BaSrNb2O6 (space group Fm-3m); optB88-vdW (remark: doubtful: it includes the strain energy of another functional's geometry); energy of mixing from SrNbO3 and BaNbO3 in the Pm-3m structure 4.548 meV/atom